hexagonal TaB₂ in P6/mmm, vacancy-mediated sodium diffusion, on the Ta sublattice, in a pair with one Ta vacancy
functional: DFT-r2SCAN
remark: not checked against measurements; the ideal crystal is unstable in this method; a structure wasn't relaxed in its final electronic state
solute–vacancy binding energy (positive = attractive): 0.00 eV

4H-SiC in P6₃mc, defect pair of a beryllium atom occupying a silicon lattice site and a sulfur atom occupying a carbon lattice site (Be_Si–S_C), ground-state structure at each charge state q
functional: DFT-HSE06
remark: not checked against measurements
lowest eigenvalue of the elastic dipole tensor in charge state 0 (positive for lattice expansion): 9.0 eV
median of the three elastic dipole tensor eigenvalues for the defect with charge 0 (positive when the crystal tends to expand): 9.7 eV
elastic dipole tensor, max. principal value (q = 0, > 0 for expansion): 9.9 eV

GaN, defect pair of a lithium atom occupying a gallium lattice site and hydrogen in an interstitial position (Li_Ga–Hᵢ), charge 0, spin 1/2, about Cs symmetry, nucleus: Ga with 4 N at 1.94 to 1.95 Å, 3.53 Å from the atom with the most spin
functional: r²SCAN on HSE06 geometries
remark: the isotropic part lacks core polarization; in a test radical the isotropic part was over 25% off the all-electron value
gallium-69 contact hyperfine constant: -17.6 MHz
anisotropic part (A∥ − a_iso)/2 of the ⁶⁹Ga hyperfine interaction: 0.54 MHz

gaseous MgPh2, name: diphenylmagnesium
functional: binary-encounter-Bethe (BEB) theory on G0W0 levels//ωB97X-D3(BJ)
remark: not checked against measurements
total electron impact ionisation cross-section at 10 eV: 0.993 Å²
total electron impact ionisation cross-section at 12 eV: 3.12 Å²
total electron impact ionisation cross-section at 15 eV: 7.20 Å²
total electron impact ionisation cross-section at 20 eV: 14.3 Å²
total electron impact ionisation cross-section at 30 eV: 24.0 Å²
total electron impact ionisation cross-section at 50 eV: 31.2 Å²

ZrCp2Cl2 adsorbed on Si-terminated ZrSi2(021) (axes c < a < b)
functional: detailed balance with unit sticking on rev-vdW-DF2
remark: this method missed its lab check on binding energies
log10(k_des/s⁻¹) at 200 °C: 7.1
log10(k_des/s⁻¹) at 300 °C: 9.0
log10(k_des/s⁻¹) at 400 °C: 10.2

CH₂CH₂OH adsorbed on PF₃-precovered Rh(111) with 3.0 PF₃ per nm², supercell area of 1.01 nm²
functional: rev-vdW-DF2
net atoms-in-molecules (AIM) charge of the adsorbate: -0.04 e
work-function difference between the surface with and without the adsorbate: -0.49 eV
ω_max of the adsorbate (harmonic): 3552 cm⁻¹

(100) LiF, ligand transfer F* + Hacac → acac* + HF, which hands acac to a top Li atom (originally bonded to 5 F), 1.18 nm² supercell
functional: rev-vdW-DF2//r²SCAN+rVV10
remark: r2SCAN+rVV10 missed its lab check on barriers; a higher saddle may lie on the way; a lower path may exist; other bonds change too; the barrier may be largely the molecule's release from another site; the saddle may be that of another motion
reverse barrier height referenced to the adsorbed products: 0.24 eV

2-atom Nb nanocluster on the CH₃-capped Si(111) surface, one CH₃ per top Si atom, lowest total energy among the structures sampled, no cluster-surface reaction
functional: DFT-PBEsol
remark: the same calculation in r2SCAN+rVV10 missed its lab check; rests on an intact structure that is metastable against reacting with the surface; the program warned about an electronic state
cluster binding energy per atom with respect to atoms in vacuum (> 0 if bound): 2.94 eV

bare (1̄11) surface of monoclinic HfO₂, C atom (in C11H10Co2O5; bonded to O and Co; one of 4 alike) of the adsorbed product of the step CCTBA → CO* + C11H10Co2O5* (CCTBA dissociates at its Co-C bond), coverage = 0.76/nm2
functional: r²SCAN on r²SCAN+rVV10 geometries
remark: the product may have lower forms
atoms-in-molecules (AIM) charge on C in the ground state: 1.00 e
peak-to-peak variation of the initial-state carbon 1s shift among like atoms: 0.58 eV

hydroxylated (010) surface of β-Ga₂O₃ with terminal and bridging OH densities of 5.8 and 5.8 nm⁻², respectively, reaction O-H* + O-Ga(OH)2* → (O)2Ga(OH)* + H2O (condensation; following O-H* + GaMe3 → O-GaMe2* + CH4 and then O-GaMe2* + H2O → O-GaMe(OH)* + CH4 and then O-GaMe(OH)* + H2O → O-Ga(OH)2* + CH4; the grafted Ga is bonded to one O and one OH of the surface), 1.37 nm² supercell
functional: rev-vdW-DF2//r²SCAN+rVV10
remark: not checked against measurements; a higher saddle may lie on the way; may be largely strain; the path ends above the lowest product, and the step's own rise may be far lower
maximum uphill energy along the full pathway through desorption, from any state to any later one: 1.59 eV

rhombohedral Bi₂Te₃ in R3̄m, tantalum in an interstitial position (Taᵢ)
functional: r²SCAN+rVV10 with HSE06 band edges
remark: a lower state may be missing; a charge may not be stable; a further charge may be stable; this method missed its lab check
most positive thermodynamically stable charge state: 5 e

normal As-As bond with an extra H atom near the Al₂O₃/GaAs(001) interface with As termination, interface 1 (Al₂O₃ on the upper As-terminated GaAs(001) face), 1.0 Å into the GaAs
functional: DFT-HSE06
remark: one site in one model; not checked against measurements
ΔE_rxn for passivation at E_F = (E_C + E_V)/2 of GaAs (molecular H₂ reservoir, negative = exothermic): 0.31 eV

gas-phase ligand-exchange reaction ReF₆ + SiCl₄ → ReClF₅ + SiCl₃F
functional: CCSD(T)//ωB97X-D3(BJ)
remark: not checked against measurements; strong spin-orbit coupling is left out
ΔH_rxn at 298 K: -53.2 kJ mol⁻¹

amorphous In-Ga oxide (In:Ga = 1:2), O atom (neighbours Ga at 1.90 Å (which has 4 O), Ga at 2.02 Å (5 O), In at 2.04 Å (4 O); 3.97 Å from the defect) at an O vacancy (charge +2; the missing O was bonded to 3 Ga; nearest metals Ga at 2.1 Å, Ga at 2.4 Å, Ga at 2.5 Å, In at 3.2 Å and Ga at 3.3 Å), 1 eV broadening, energy scale calibrated to ZnO's measured peak
functional: LAK with a full core hole on r²SCAN geometries
remark: such values missed their lab check; a learned potential made the glass
O K-edge absorption threshold (taken at a cross-section of 0.25 Mb): 531.93 eV
intensity-weighted mean energy of the O K-edge absorption (528–548 eV): 538.60 eV
O K-edge XAS peak position (1st of 4 peaks): 533.9 eV
absorption peak position E_peak at the O K edge (peak 2 of 4): 538.2 eV
E_peak (O K-edge absorption, peak 3 of 4): 541.8 eV
X-ray absorption peak energy E_p (O K edge, 4th of 4 peaks): 545.2 eV

bare Ag(111) slab, surface Ag atom (bonded to 2 H and 9 Ag; 0.1 Å above the adsorbate-free surface's top heavy atom) beside the adsorbed product of the step H2 → H* + H* (H2 dissociates at a bond to H), coverage = 0.87/nm2
functional: r²SCAN ΔSCF on r²SCAN+rVV10 geometries
remark: the product may have lower forms
Ag 3d5/2 core-level binding energy (CLBE, Fermi-level reference, aligned to one measured peak): 368.37 eV
Ag 3d5/2 CLS relative to the substrate component: 0.05 eV
Ag 3d5/2 XPS shift due to initial-state effects, measured from the substrate's own peak: 0.04 eV
Ag 3d5/2 final-state shift vs. the substrate line: 0.01 eV

a-GaZnO (Ga:Zn = 5:1), Ga atom (with a share of the trapped electrons; neighbours O at 1.86, 1.90 and 1.94 Å; nearest metal Ga at 2.46 Å; 1.56 Å from the defect) at an O vacancy (charge 0; the missing O was bonded to 3 Ga and 1 Zn; nearest metals Ga at 1.6 Å, Ga at 1.8 Å, Ga at 2.1 Å, Zn at 2.7 Å and Ga at 3.5 Å)
functional: HSE06 ΔSCF on r²SCAN geometries
remark: not checked against measurements; a learned potential made the glass
Ga 2p core-level binding energy shift relative to the Ga average in the defect-free film: -0.48 eV

Ge at the Mo/TaN coincidence phase boundary, (110) plane of Mo against the Ta-terminated (0001) plane of WC-type TaN, 1 solute per 1.05 nm², 15:14 surface unit cell match, twist angle 0.4°, TaN strain 1.4% and -0.7%
functional: RPBE
remark: the same calculation in r2SCAN missed its lab check; an idealized interface, with no sites tried inside the TaN
Rice-Wang ΔW_sep per solute, solute retained on the cleaved Mo surface (< 0 embrittling): -1.18 eV

the transition state of the gas-phase reaction Mo(N(CH3)2)4 + Si(NH2)4 → Mo(N(CH3)2)3(NH2) + Si(NH2)3(N(CH3)2), singlet path, step 1 of 2; second reactant: a molecular model of an amino group; surface modeled: silicon nitride
functional: ωB97X-D3(BJ)
r(Mo–N) of the scissile bond: 2.05 Å
bond order (Mayer) of the Mo–N bond broken on going from reactants to products: 0.65
r(Si–N) of the scissile bond: 1.78 Å
bond order (Mayer) of the Si–N bond broken on going from reactants to products: 0.99
Mo-N bond distance (bond that forms during the reaction): 2.37 Å
Mo-N MBO (bond formed on reaction): 0.34

beta-Si3N4 in P63/m, Hf on Si's site next to Hf on Si's site, charge -2, atom: Hf with 5 N at 1.99 to 2.90 Å, part of the defect
functional: HSE06 ΔSCF on r²SCAN geometries
remark: such values missed their lab check, which had only other elements; the frozen core may make Hf's shifts 10 to 20% too large
Hf 4f XPS chemical shift vs. Hf on the Si site (q = 0): -2.10 eV

gaseous Ga2(C6H14NO)2(Me)4 in the saturated vapor over solid Ga2(C6H14NO)2(Me)4 (C6H14NO has SMILES CC(C)N([O-])C(C)C), molecular crystal, P1̄, Z = 1 per primitive cell, hypothetical packing taken from the Al analogue
functional: PBE0-D4//rev-vdW-DF2
remark: the same calculation in rev-vdW-DF2 missed its lab check on differences between like compounds; melting and decomposition are ignored; this method overstates metal-organics' vapor pressures, on average over tenfold
vapour-phase mole fraction at the temperature where the vapour pressure reaches 1 Torr: 1

Si2CN4 in Aea2, Sb on C's site
functional: DFT-r2SCAN
unpaired-spin count for q = +1: 0.0
unpaired-spin count for q = 0: 1
unpaired-spin count for q = -1: 0.0
unpaired-spin count for q = -2: 1
unpaired-spin count for q = -3: 0.0
Sb site-projected magnetic moment inside the PAW augmentation sphere, defect charge -2: 0.27 μ_B

cubic PtAl₂ in Fm3̄m, cubic fluorite, compressed along [111] with the remaining strain components free to relax
functional: DFT-r2SCAN
remark: past the first instability in r2SCAN
lateral strain ε_lat parallel to [11̄0] at 20% axial shortening: 6.9 %
lateral strain ε_lat parallel to [11̄0] at 22% axial shortening: 7.6 %
lateral strain ε_lat parallel to [11̄0] at 24% axial shortening: 8.5 %

Cp2WH2 + TiCl₄ → Cp2W(H)Cl + TiHCl₃ exchange in the gas phase
functional: PW6B95-D3(BJ)//ωB97X-D3(BJ)
remark: not checked against measurements; the saddle lies below the separated products
Δ‡H at 298 K (singlet PES, referenced to separated reactants): 73.1 kJ mol⁻¹

ordered Hf₀.₅Zr₀.₅O₂ in Pc, defect pair of an aluminum atom occupying a hafnium lattice site and a lanthanum atom occupying a hafnium lattice site (Al_Hf–La_Hf), polar orthorhombic phase, Hf and Zr in alternate (001) planes, charge -2, atom: O with 1 Al at 1.85 Å, 1 Zr at 2.04 Å and 1 La at 2.31 Å, 1.8 Å from the defect
functional: DFT-r2SCAN
QTAIM atomic charge of O in the ground state: -1.43 e
shift in the QTAIM atomic charge of O from its value in the defect-free crystal: -0.11 e

SiO₂/Si(110), Si dangling bond (backed by three O) with added Cl (charge 0; 4.6 Å into the amorphous SiO2 from the interface; nearest its centre are Cl at 1.0 Å, Si at 1.0 Å and O at 2.1 Å) in a stack
functional: PBEsol on HSE06 geometries
remark: atoms' shifts narrowly missed their lab check; one small model of the interface
defect-induced initial-state O 1s core-level shift for one atom 3.4 Å from the defect center: -0.08 eV
defect-induced initial-state Si 2p core-level shift for one atom 3.4 Å from the defect center: -0.01 eV
defect-induced initial-state Si 2p core-level shift for one atom 3.6 Å from the defect center: 0.02 eV
initial-state contribution to the defect-induced O 1s binding-energy shift ΔE_B of an individual atom 3.7 Å from the defect center (algebraically lower of 2 distinct shifts at that distance): -0.03 eV
initial-state contribution to the defect-induced O 1s binding-energy shift ΔE_B of an individual atom 3.7 Å from the defect center (algebraically higher of 2 distinct shifts at that distance): 0.08 eV
defect-induced initial-state O 1s core-level shift for one atom 3.8 Å from the defect center: -0.04 eV

a-GaZnO (Ga:Zn = 1:1), O atom (bonded to 2 Ga and 1 Zn; 3.87 Å from the defect) at interstitial H (charge +1; as a hydroxyl; nearest metals Zn at 2.5 Å, Ga at 2.5 Å, Zn at 2.5 Å, Zn at 2.6 Å and Ga at 2.8 Å)
functional: HSE06 on r²SCAN geometries
remark: such values missed their lab check; a learned potential made the glass; includes a lasting rearrangement of the glass
¹⁷O quadrupole coupling C_Q (eQV_zz/h): 4.15 MHz

α-quartz SiO₂, defect pair of a sulfur atom occupying an oxygen lattice site and a tin atom occupying a silicon lattice site (S_O–Sn_Si), charge +1, spin 1/2, about C1 symmetry, nucleus: Si with 3 O at 1.58 to 1.59 Å and 1 S at 2.17 Å, 2.17 Å from the atom with the most spin
functional: r²SCAN on HSE06 geometries
net spin within the atom's Voronoi cell: -0.004 electrons

gas-phase dissociation SiPhCl3 → SiCl3 + Ph
functional: CCSD(T)//ωB97X-D3(BJ)
remark: not checked against measurements
dissociation energy at 0 K: 4.45 eV

dissociative (e,2e) ionization of gas-phase NbCl₅(OH₂) to H₂O⁺ and neutral NbCl₅
functional: CCSD(T)//ωB97X-D3(BJ)
remark: not checked against measurements
0 K thermochemical threshold energy: 13.19 eV

additional nickel atom in the amorphous Ta₂O₅ matrix, defect charge +1, E_F at mid-gap, mean over cells (lowest-energy site in each)
functional: DFT-r2SCAN
remark: not checked against measurements; a learned potential made the glass
solution energy with bulk nickel as the reference state: 0.23 eV
solution energy relative to a free Ni atom: -4.36 eV

CHCHCCHO* dissociation to CHCHCCH* + O* at the (100) surface of iridium
functional: r²SCAN+rVV10//rev-vdW-DF2
remark: not checked against measurements
ΔE_rxn (species adsorbed separately): 0.09 eV

wurtzite AlN in P63mc, Ca on Al's site next to a vacancy of N, net spin 0 μB at charge 0 and 1 μB at charge -1
functional: DFT-r2SCAN
remark: the carrier changes its orbital on the way; from an extrapolated curve; such barriers missed their lab check, and real ones can be far lower
ΔE_b for electron capture, q = 0 (classical, from potential energy curves along the configuration coordinate): 0.00 eV